Simulation summary

zinc-blende GaN [No. 216] / revPBE0 (remark: doubtful: it includes the strain energy of another functional's geometry) / ΔE relative to the WZ phase 8.92 meV per atom